Computed values

RhAsSe (P213, cubic) by r²SCAN → longitudinal piezoelectric e constant maximised over direction 0.19 C/m2, maximum longitudinal piezoelectric coefficient d_33* 1.2 pC/N, largest shear piezoelectric strain coefficient 2.1 pC/N, hydrostatic charge coefficient d_h (absolute value) 0.0 pC/N, highest longitudinal piezoelectric coefficient g 6.1 mV m/N, square of the maximum thickness-mode electromechanical coupling factor 0.1 %
AgAl3As2Se2 (P-4m2, tetragonal) by r²SCAN → longitudinal piezoelectric e constant maximised over direction 0.08 C/m2, maximum longitudinal piezoelectric coefficient d_33* 1.3 pC/N, largest shear piezoelectric strain coefficient 2.8 pC/N, hydrostatic charge coefficient d_h (absolute value) 0.0 pC/N, highest longitudinal piezoelectric coefficient g 15.9 mV m/N, square of the maximum thickness-mode electromechanical coupling factor 0.1 %
As2S5 (Fdd2, orthorhombic) by r2SCAN+rVV10 and r2SCAN → longitudinal piezoelectric e constant maximised over direction 0.17 C/m2, hydrostatic charge coefficient d_h (absolute value) 5.8 pC/N, square of the maximum thickness-mode electromechanical coupling factor 4.1 %, maximum e_31,f 0.26 C/m2, max. energy harvesting FoM 1.0 GPa
BaHfSi3O9 (P-6c2, hexagonal) by r²SCAN → longitudinal piezoelectric e constant maximised over direction 0.17 C/m2, maximum longitudinal piezoelectric coefficient d_33* 1.5 pC/N, largest shear piezoelectric strain coefficient 3.1 pC/N, hydrostatic charge coefficient d_h (absolute value) 0.0 pC/N, highest longitudinal piezoelectric coefficient g 20.3 mV m/N, square of the maximum thickness-mode electromechanical coupling factor 0.2 %
AsPO5 (P212121, orthorhombic) by r²SCAN → longitudinal piezoelectric e constant maximised over direction 0.08 C/m2, maximum longitudinal piezoelectric coefficient d_33* 0.4 pC/N, largest shear piezoelectric strain coefficient 1.0 pC/N, hydrostatic charge coefficient d_h (absolute value) 0.0 pC/N, highest longitudinal piezoelectric coefficient g 5.4 mV m/N, square of the maximum thickness-mode electromechanical coupling factor 0.0 %
AgTiMoO6 (P1) by r2SCAN and HSE06 → longitudinal piezoelectric e constant maximised over direction 0.77 C/m2, maximum longitudinal piezoelectric coefficient d_33* 5.6 pC/N, largest shear piezoelectric strain coefficient 14.8 pC/N, hydrostatic charge coefficient d_h (absolute value) 3.4 pC/N, highest longitudinal piezoelectric coefficient g 30.2 mV m/N, square of the maximum thickness-mode electromechanical coupling factor 1.6 %
Ba3CrO6 (Cmc21, orthorhombic) by r²SCAN → longitudinal piezoelectric e constant maximised over direction 0.14 C/m2, maximum longitudinal piezoelectric coefficient d_33* 0.7 pC/N, hydrostatic charge coefficient d_h (absolute value) 4.0 pC/N, highest longitudinal piezoelectric coefficient g 5.9 mV m/N, square of the maximum thickness-mode electromechanical coupling factor 0.2 %, highest electromechanical coupling k² in the thickness-shear mode 0.1 %
Ba2Lu2O5 (Ima2, orthorhombic) by r²SCAN → longitudinal piezoelectric e constant maximised over direction 0.46 C/m2, maximum longitudinal piezoelectric coefficient d_33* 4.2 pC/N, largest shear piezoelectric strain coefficient 9.7 pC/N, hydrostatic charge coefficient d_h (absolute value) 3.2 pC/N, highest longitudinal piezoelectric coefficient g 33.2 mV m/N, square of the maximum thickness-mode electromechanical coupling factor 1.1 %
Ag2CdSnSeS3 (Cm, monoclinic) by r2SCAN+rVV10 and r2SCAN → longitudinal piezoelectric e constant maximised over direction 0.38 C/m2, maximum longitudinal piezoelectric coefficient d_33* 11.1 pC/N, largest shear piezoelectric strain coefficient 21.1 pC/N, hydrostatic charge coefficient d_h (absolute value) 0.8 pC/N, highest longitudinal piezoelectric coefficient g 112 mV m/N, square of the maximum thickness-mode electromechanical coupling factor 1.8 %
Dy3CuGeS7 (P63) by r²SCAN → longitudinal piezoelectric e constant maximised over direction 1.77 C/m2, maximum longitudinal piezoelectric coefficient d_33* 65.2 pC/N, largest shear piezoelectric strain coefficient 68.8 pC/N, hydrostatic charge coefficient d_h (absolute value) 20.0 pC/N, highest longitudinal piezoelectric coefficient g 238 mV m/N, square of the maximum thickness-mode electromechanical coupling factor 24.9 %
Ti3Pt4Bi2Sb2 (I-42m, tetragonal) by r²SCAN → longitudinal piezoelectric e constant maximised over direction 0.42 C/m2, maximum longitudinal piezoelectric coefficient d_33* 3.9 pC/N, largest shear piezoelectric strain coefficient 7.2 pC/N, hydrostatic charge coefficient d_h (absolute value) 0.0 pC/N, highest longitudinal piezoelectric coefficient g 18.3 mV m/N, square of the maximum thickness-mode electromechanical coupling factor 0.4 %
Ba2VOF6 (Cc, monoclinic) by r2SCAN+U and HSE06 → longitudinal piezoelectric e constant maximised over direction 0.82 C/m2, maximum longitudinal piezoelectric coefficient d_33* 9.5 pC/N, largest shear piezoelectric strain coefficient 11.5 pC/N, hydrostatic charge coefficient d_h (absolute value) 3.0 pC/N, highest longitudinal piezoelectric coefficient g 92.8 mV m/N, square of the maximum thickness-mode electromechanical coupling factor 5.6 %
Cu2CrSe4 (I-42m, tetragonal) by r2SCAN+rVV10 and r2SCAN → longitudinal piezoelectric e constant maximised over direction 0.05 C/m2, maximum longitudinal piezoelectric coefficient d_33* 2.5 pC/N, largest shear piezoelectric strain coefficient 8.0 pC/N, hydrostatic charge coefficient d_h (absolute value) 0.0 pC/N, highest longitudinal piezoelectric coefficient g 24.0 mV m/N, square of the maximum thickness-mode electromechanical coupling factor 0.0 %
AgIn4GaSe8 (P-42m, tetragonal) by r2SCAN+rVV10 and r2SCAN → longitudinal piezoelectric e constant maximised over direction 0.29 C/m2, maximum longitudinal piezoelectric coefficient d_33* 6.9 pC/N, largest shear piezoelectric strain coefficient 12.2 pC/N, hydrostatic charge coefficient d_h (absolute value) 0.0 pC/N, highest longitudinal piezoelectric coefficient g 68.7 mV m/N, square of the maximum thickness-mode electromechanical coupling factor 1.4 %
I-Cu2WSe4 by r2SCAN+rVV10 and r2SCAN → longitudinal piezoelectric e constant maximised over direction 0.03 C/m2, maximum longitudinal piezoelectric coefficient d_33* 1.4 pC/N, largest shear piezoelectric strain coefficient 4.7 pC/N, hydrostatic charge coefficient d_h (absolute value) 0.0 pC/N, highest longitudinal piezoelectric coefficient g 21.2 mV m/N, square of the maximum thickness-mode electromechanical coupling factor 0.0 %
2H-SiC by r²SCAN → longitudinal piezoelectric e constant maximised over direction 0.33 C/m2, maximum longitudinal piezoelectric coefficient d_33* 0.6 pC/N, largest shear piezoelectric strain coefficient 0.7 pC/N, hydrostatic charge coefficient d_h (absolute value) 0.1 pC/N, highest longitudinal piezoelectric coefficient g 6.4 mV m/N, square of the maximum thickness-mode electromechanical coupling factor 0.2 %
chalcopyrite AgGaS2 (I-42d, tetragonal) by r²SCAN → longitudinal piezoelectric e constant maximised over direction 0.29 C/m2, maximum longitudinal piezoelectric coefficient d_33* 5.8 pC/N, largest shear piezoelectric strain coefficient 13.2 pC/N, hydrostatic charge coefficient d_h (absolute value) 0.0 pC/N, highest longitudinal piezoelectric coefficient g 69.8 mV m/N, square of the maximum thickness-mode electromechanical coupling factor 1.0 %
Sr2ZnAsP (Cmc21, orthorhombic) by r2SCAN+rVV10 and r2SCAN → longitudinal piezoelectric e constant maximised over direction 0.85 C/m2, maximum longitudinal piezoelectric coefficient d_33* 22.4 pC/N, largest shear piezoelectric strain coefficient 39.3 pC/N, hydrostatic charge coefficient d_h (absolute value) 0.6 pC/N, highest longitudinal piezoelectric coefficient g 116 mV m/N, square of the maximum thickness-mode electromechanical coupling factor 5.9 %
Sr2P7Br (P213, cubic) by r²SCAN → longitudinal piezoelectric e constant maximised over direction 1.04 C/m2, hydrostatic charge coefficient d_h (absolute value) 0.0 pC/N, highest longitudinal piezoelectric coefficient g 142 mV m/N, square of the maximum thickness-mode electromechanical coupling factor 9.0 %, maximum e_31,f 1.02 C/m2
Yb4OCl6 (P63mc, hexagonal) by r²SCAN → longitudinal piezoelectric e constant maximised over direction 0.11 C/m2, maximum longitudinal piezoelectric coefficient d_33* 2.1 pC/N, largest shear piezoelectric strain coefficient 3.0 pC/N, hydrostatic charge coefficient d_h (absolute value) 0.3 pC/N, highest longitudinal piezoelectric coefficient g 24.9 mV m/N, square of the maximum thickness-mode electromechanical coupling factor 0.2 %
Sr4OBr6 (P63mc, hexagonal) by r2SCAN+rVV10 and r2SCAN → longitudinal piezoelectric e constant maximised over direction 0.16 C/m2, maximum longitudinal piezoelectric coefficient d_33* 4.3 pC/N, largest shear piezoelectric strain coefficient 5.2 pC/N, hydrostatic charge coefficient d_h (absolute value) 0.9 pC/N, highest longitudinal piezoelectric coefficient g 61.6 mV m/N, square of the maximum thickness-mode electromechanical coupling factor 0.6 %
AgI (F-43m, cubic) by r2SCAN+rVV10 and r2SCAN → longitudinal piezoelectric e constant maximised over direction 0.26 C/m2, maximum longitudinal piezoelectric coefficient d_33* 20.6 pC/N, largest shear piezoelectric strain coefficient 35.7 pC/N, hydrostatic charge coefficient d_h (absolute value) 0.0 pC/N, highest longitudinal piezoelectric coefficient g 320 mV m/N, square of the maximum thickness-mode electromechanical coupling factor 2.9 %
CaCrTi(PO4)3 (R3c) by r2SCAN+U and HSE06 → longitudinal piezoelectric e constant maximised over direction 0.16 C/m2, maximum longitudinal piezoelectric coefficient d_33* 0.8 pC/N, largest shear piezoelectric strain coefficient 1.5 pC/N, hydrostatic charge coefficient d_h (absolute value) 0.9 pC/N, highest longitudinal piezoelectric coefficient g 9.1 mV m/N, square of the maximum thickness-mode electromechanical coupling factor 0.1 %
ZnZrNb2O8 (P2, monoclinic) by r²SCAN → longitudinal piezoelectric e constant maximised over direction 1.89 C/m2, maximum longitudinal piezoelectric coefficient d_33* 24.9 pC/N, largest shear piezoelectric strain coefficient 57.4 pC/N, hydrostatic charge coefficient d_h (absolute value) 4.1 pC/N, highest longitudinal piezoelectric coefficient g 70.2 mV m/N, square of the maximum thickness-mode electromechanical coupling factor 5.3 %
Mg2SnGeP4 (I-4) by r²SCAN → longitudinal piezoelectric e constant maximised over direction 0.15 C/m2, maximum longitudinal piezoelectric coefficient d_33* 1.7 pC/N, largest shear piezoelectric strain coefficient 3.7 pC/N, hydrostatic charge coefficient d_h (absolute value) 0.0 pC/N, highest longitudinal piezoelectric coefficient g 18.1 mV m/N, square of the maximum thickness-mode electromechanical coupling factor 0.2 %
BaSrMgBi2 (Cmc21) by r2SCAN+rVV10 and r2SCAN → longitudinal piezoelectric e constant maximised over direction 0.71 C/m2, maximum longitudinal piezoelectric coefficient d_33* 33.9 pC/N, largest shear piezoelectric strain coefficient 43.8 pC/N, hydrostatic charge coefficient d_h (absolute value) 11.6 pC/N, highest longitudinal piezoelectric coefficient g 178 mV m/N, square of the maximum thickness-mode electromechanical coupling factor 8.8 %
YTiSbO6 (P312) by r²SCAN → longitudinal piezoelectric e constant maximised over direction 0.03 C/m2, maximum longitudinal piezoelectric coefficient d_33* 0.9 pC/N, largest shear piezoelectric strain coefficient 5.1 pC/N, hydrostatic charge coefficient d_h (absolute value) 0.0 pC/N, highest longitudinal piezoelectric coefficient g 4.8 mV m/N, square of the maximum thickness-mode electromechanical coupling factor 0.0 %
YCrO4 (I4122) by r2SCAN+U and HSE06 → longitudinal piezoelectric e constant maximised over direction 0.00 C/m2, maximum longitudinal piezoelectric coefficient d_33* 0.0 pC/N, largest shear piezoelectric strain coefficient 2.7 pC/N, hydrostatic charge coefficient d_h (absolute value) 0.0 pC/N, highest longitudinal piezoelectric coefficient g 0.0 mV m/N, square of the maximum thickness-mode electromechanical coupling factor 0.0 %
LiNbO3-type ZnSnO3 by r²SCAN → longitudinal piezoelectric e constant maximised over direction 0.85 C/m2, maximum longitudinal piezoelectric coefficient d_33* 3.2 pC/N, largest shear piezoelectric strain coefficient 5.8 pC/N, hydrostatic charge coefficient d_h (absolute value) 3.8 pC/N, highest longitudinal piezoelectric coefficient g 22.9 mV m/N, square of the maximum thickness-mode electromechanical coupling factor 1.6 %
Co3TeO6 (R3, rhombohedral) by r2SCAN+U and HSE06 → longitudinal piezoelectric e constant maximised over direction 0.45 C/m2, maximum longitudinal piezoelectric coefficient d_33* 2.1 pC/N, largest shear piezoelectric strain coefficient 4.2 pC/N, hydrostatic charge coefficient d_h (absolute value) 1.6 pC/N, highest longitudinal piezoelectric coefficient g 22.5 mV m/N, square of the maximum thickness-mode electromechanical coupling factor 0.7 %
Ag4TiTe4 (I-42m) by r2SCAN+rVV10 and r2SCAN → longitudinal piezoelectric e constant maximised over direction 0.20 C/m2, maximum longitudinal piezoelectric coefficient d_33* 8.6 pC/N, largest shear piezoelectric strain coefficient 19.7 pC/N, hydrostatic charge coefficient d_h (absolute value) 0.0 pC/N, highest longitudinal piezoelectric coefficient g 87.7 mV m/N, square of the maximum thickness-mode electromechanical coupling factor 0.7 %
MgBeSe2 (I-42d, tetragonal) by r²SCAN → longitudinal piezoelectric e constant maximised over direction 0.09 C/m2, maximum longitudinal piezoelectric coefficient d_33* 1.2 pC/N, largest shear piezoelectric strain coefficient 4.7 pC/N, hydrostatic charge coefficient d_h (absolute value) 0.0 pC/N, highest longitudinal piezoelectric coefficient g 18.5 mV m/N, square of the maximum thickness-mode electromechanical coupling factor 0.1 %